compound	symmetry	theory	result
CuLi₃B₃O₇	P1̄	DFT-r2SCAN	elastic constant (C11) 66.3 GPa; elastic constant (C12) 42.3 GPa; elastic constant (C13) 41.8 GPa; elastic constant (C22) 191 GPa; elastic constant (C23) 39.5 GPa; elastic constant (C33) 203 GPa
TaW3	P4/mmm	DFT-r2SCAN	elastic constant (C11) 459 GPa; elastic constant (C12) 231 GPa; elastic constant (C13) 188 GPa; elastic constant (C33) 496 GPa; elastic constant (C44) 119 GPa; elastic constant (C66) 152 GPa
Ca2Pd3P3	Immm	DFT-r2SCAN	elastic constant (C11) 150 GPa; elastic constant (C12) 64.0 GPa; elastic constant (C13) 67.7 GPa; elastic constant (C22) 186 GPa; elastic constant (C23) 95.5 GPa; elastic constant (C33) 206 GPa
Sc₂AsSe	Pmmn	DFT-r2SCAN	elastic constant (C44) 45.9 GPa; elastic constant (C55) 82.2 GPa; elastic constant (C66) 45.9 GPa
SrBa₃Si₈O₈N₈	P1	DFT-r2SCAN	elastic constant (C24) 13.5 GPa; elastic constant (C25) -11.0 GPa; elastic constant (C26) -0.1 GPa; elastic constant (C34) 4.0 GPa; elastic constant (C35) -3.2 GPa; elastic constant (C36) -1.5 GPa
Zn₂AuNi	P4/mmm	DFT-r2SCAN	elastic constant (C11) 158 GPa; elastic constant (C12) 151 GPa; elastic constant (C13) 147 GPa; elastic constant (C33) 153 GPa; elastic constant (C44) 74.8 GPa; elastic constant (C66) 79.5 GPa
SmOs4B4	P42/n	DFT-r2SCAN	elastic constant (C16) 17.4 GPa
CuAu3Te2	R-3m	r2SCAN+rVV10	elastic constant (C11) 46.4 GPa; elastic constant (C12) 29.8 GPa; elastic constant (C13) 26.6 GPa; elastic constant (C33) 75.4 GPa; elastic constant (C44) 3.4 GPa; elastic constant (C14) 5.8 GPa
BaC₂S₂O₆F₆	C2/c	r2SCAN+rVV10	elastic constant (C46) -0.9 GPa
C9H5N3S	P-1	r2SCAN+rVV10	elastic constant (C24) 0.2 GPa; elastic constant (C25) 2.8 GPa; elastic constant (C26) 0.6 GPa; elastic constant (C34) 11.8 GPa; elastic constant (C35) 5.1 GPa; elastic constant (C36) 3.5 GPa
CuYTeS	P2₁/c	DFT-r2SCAN	elastic constant (C46) -0.6 GPa
Al₃Pd₂NiHf₃	P6̄2m	DFT-r2SCAN	elastic constant (C11) 253 GPa; elastic constant (C12) 92.8 GPa; elastic constant (C13) 126 GPa; elastic constant (C33) 207 GPa; elastic constant (C44) 103 GPa
BiB₂O₄F	P3₂	DFT-r2SCAN	elastic constant (C11) 170 GPa; elastic constant (C12) 33.3 GPa; elastic constant (C13) 65.8 GPa; elastic constant (C33) 218 GPa; elastic constant (C44) 56.3 GPa; elastic constant (C14) -4.5 GPa
Zr₂TeSe₂	Immm	r2SCAN+rVV10	elastic constant (C11) 111 GPa; elastic constant (C12) 12.7 GPa; elastic constant (C13) 55.3 GPa; elastic constant (C22) 224 GPa; elastic constant (C23) 21.0 GPa; elastic constant (C33) 95.6 GPa
orthorhombic LuFeO3	Pnma	r2SCAN+U	elastic constant (C11) 369 GPa; elastic constant (C12) 153 GPa; elastic constant (C13) 146 GPa; elastic constant (C22) 267 GPa; elastic constant (C23) 127 GPa; elastic constant (C33) 320 GPa
Co2Ni2Rh	C2/m	DFT-r2SCAN	elastic constant (C44) 144 GPa; elastic constant (C55) 87.0 GPa; elastic constant (C66) 132 GPa; elastic constant (C15) 44.4 GPa; elastic constant (C25) 7.9 GPa; elastic constant (C35) -52.8 GPa
Au₄Ag₃Cu	I4/mmm	DFT-r2SCAN	elastic constant (C11) 154 GPa; elastic constant (C12) 121 GPa; elastic constant (C13) 122 GPa; elastic constant (C33) 158 GPa; elastic constant (C44) 42.1 GPa; elastic constant (C66) 35.6 GPa
wurtz-kesterite SnCdAg₂S₄	-	r2SCAN+rVV10	elastic constant (C44) 11.0 GPa; elastic constant (C55) 11.6 GPa; elastic constant (C66) 10.5 GPa; elastic constant (C15) -0.6 GPa; elastic constant (C25) -0.3 GPa; elastic constant (C35) -0.5 GPa
NiZrTeO6	P-31c	r2SCAN+U	elastic constant (C11) 284 GPa; elastic constant (C12) 152 GPa; elastic constant (C13) 74.2 GPa; elastic constant (C33) 166 GPa; elastic constant (C44) 52.5 GPa; elastic constant (C15) -13.6 GPa
V₃SnO₈	Cm	r2SCAN+U	elastic constant (C11) 278 GPa; elastic constant (C12) 102 GPa; elastic constant (C13) 100 GPa; elastic constant (C22) 302 GPa; elastic constant (C23) 97.7 GPa; elastic constant (C33) 295 GPa
Ga₃RhY₂	Cm	DFT-r2SCAN	elastic constant (C44) 51.8 GPa; elastic constant (C55) 38.8 GPa; elastic constant (C66) 56.7 GPa; elastic constant (C15) -1.2 GPa; elastic constant (C25) 12.5 GPa; elastic constant (C35) 7.5 GPa
C₁₄H₄₂CdN₄O₁₆	C2	r2SCAN+rVV10	elastic constant (C46) 0.8 GPa
PdSeS	P2₁2₁2₁	r2SCAN+rVV10	elastic constant (C11) 168 GPa; elastic constant (C12) 28.8 GPa; elastic constant (C13) 31.1 GPa; elastic constant (C22) 210 GPa; elastic constant (C23) 23.6 GPa; elastic constant (C33) 34.6 GPa
SnHgAg₂Te₂Se₂	C2	r2SCAN+rVV10	elastic constant (C44) 17.5 GPa; elastic constant (C55) 11.1 GPa; elastic constant (C66) 18.4 GPa; elastic constant (C15) -3.9 GPa; elastic constant (C25) 1.1 GPa; elastic constant (C35) 6.8 GPa